Computed values

[PET-OMAD-S (machine-learned potential)] LaPd₆Bi in P4/mmm, #123, neutral palladium-site vacancy (V_Pd) (next to 4 La and 8 Pd), vs. pure elements, 32 atoms/cell: energy of formation = 0.40 eV
[rVV10] TiSnTaS₆ in Cm, #8, neutral interstitial tin (Snᵢ), vs. pure elements, 27 atoms/cell: energy of formation = 0.74 eV
[r²SCAN] InGaBAs₃ in P1, #1, neutral indium-on-gallium antisite defect (In_Ga) (site 1 of 2), vs. pure elements, 24 atoms/cell: energy of formation = 0.22 eV
[r²SCAN] ordered Mg₀.₂₅Cd₀.₂₅Zn₀.₅Te in R3m, #160, neutral tellurium-site vacancy (V_Te) (next to 3 Mg and 1 Zn), vs. pure elements, 32 atoms/cell: energy of formation = 3.81 eV
[HSE06] Nb₂CSe₂ in P-3m1, #164, neutral interstitial niobium (Nbᵢ), vs. pure elements, 35 atoms/cell (remark: doubtful: it includes the strain energy of another functional's geometry): energy of formation = 1.43 eV
[r²SCAN] GeSi₅ in R3, #146, neutral silicon-on-germanium antisite defect (Si_Ge) (site 1 of 2), Si-rich limit, 48-atom supercell: energy of formation = 0.08 eV
[r²SCAN] KAlSiO₄ in I-4, #82, neutral interstitial silicon (Siᵢ), vs. pure elements, 28 atoms/cell: energy of formation = 4.53 eV
[OFR2] Ti₄Nb₄Rh in I4/mmm, #139, neutral titanium-site vacancy (V_Ti), vs. pure elements, 27 atoms/cell (remark: doubtful: it includes the strain energy of another functional's geometry): energy of formation = 2.87 eV
[r²SCAN] Ag7Al in Fm-3m, neutral Al vacancy, 32-atom cell, Al-rich (remark: doubtful): energy of formation = 1.19 eV
[rVV10] HPbSeBr in C2/m, #12, neutral lead-site vacancy (V_Pb), vs. pure elements, 24 atoms/cell: energy of formation = 2.42 eV
[PET-MAD-S 1.6 (machine-learned potential)] RuCu₄Al₅ in Cm, #8, neutral hydrogen at an interstitial site (Hᵢ), vs. pure elements, 30 atoms/cell (remark: doubtful: the cell isn't fully relaxed): energy of formation = 0.45 eV
[LDA] W₂VReS₈ in Imm2, #44, neutral hydrogen at an interstitial site (Hᵢ), vs. pure elements, 24 atoms/cell (remark: doubtful: it includes the strain energy of another functional's geometry): energy of formation = 0.97 eV
[HSE06] FePt₆Cu in Fm-3m, #225, neutral iron-on-copper antisite defect (Fe_Cu), vs. pure elements, 32 atoms/cell (remark: not the ground state; doubtful: it includes the strain energy of another functional's geometry): energy of formation = -1.50 eV
[r²SCAN] BaMg₂AgGa in I4mm, #107, neutral silver-on-gallium antisite defect (Ag_Ga), vs. pure elements, 25 atoms/cell: energy of formation = 0.51 eV
[SCAN+rVV10] Au2Cu2SnSb in I4mm, neutral Au vacancy (next to 1 Au, 4 Cu, 4 Sb and 1 Sn), 30-atom cell, from the pure elements (remark: doubtful: it includes the strain energy of another functional's geometry): energy of formation = 1.06 eV
[HSE06] NbCo₄Cu in F-43m, #216, neutral copper-site vacancy (V_Cu), vs. pure elements, 24 atoms/cell (remark: doubtful: it includes the strain energy of another functional's geometry): energy of formation = 1.66 eV
[PBEsol] Hf₄CN₃ in P4/mmm, #123, neutral nitrogen-on-carbon antisite defect (N_C), vs. pure elements, 32 atoms/cell: energy of formation = -1.61 eV
[HSE06] Cd₄HfSnO₈ in P2/m, #10, neutral interstitial cadmium (Cdᵢ), vs. pure elements, 28 atoms/cell (remark: doubtful: it includes the strain energy of another functional's geometry): energy of formation = 4.96 eV
[PBEsol] ordered Cs₀.₅K₀.₅InI₂ in P2/m, #10, neutral indium-site vacancy (V_In) (site 1 of 2), vs. pure elements, 32 atoms/cell: energy of formation = 0.78 eV
[r²SCAN] Sn5Ge3Si6 in P1, neutral Ge-on-Si antisite (next to 1 Ge and 3 Sn), 28-atom cell, from the pure elements: energy of formation = -0.13 eV
[optPBE-vdW] Mg₂Sn₃ZnO₆ in Pm, #6, neutral magnesium-site vacancy (V_Mg) (site 1 of 2), vs. pure elements, 24 atoms/cell (remark: doubtful): energy of formation = 6.04 eV
[mBEEF] ordered YIn₀.₅Al₀.₅N₂ in Pm, #6, neutral nitrogen-site vacancy (V_N) (site 4 of 4), vs. pure elements, 32 atoms/cell (remark: doubtful: it includes the strain energy of another functional's geometry): energy of formation = 2.33 eV
[PBEsol] NbFe₈Al₃ in P3m1, #156, neutral niobium-on-aluminum antisite defect (Nb_Al) (next to 3 Al, 12 Fe and 1 Nb), vs. pure elements, 36 atoms/cell: energy of formation = -0.22 eV
[PBEsol] KAuSe2 in P4/mbm, neutral Au vacancy, 32-atom cell, from the pure elements: energy of formation = 1.51 eV